First-principles data

## β-Si$_{3}$N$_{4}$(0001) slab with 6.0 NH$_{2}$ and 6.0 NH surface sites per nm², reaction N-H* + InEt3 → N-InEt2* + C2H6 (first ligand exchange), simulation box cross-sectional area: 1.50 nm2
r²SCAN+rVV10 results
remark: charges from the smooth valence density
Bader charge of the reacting H atom at the transition state: 0.36 e
Bader charge of the reacting In atom at the transition state: 1.29 e
Bader charge of the reacting C atom at the transition state: -0.35 e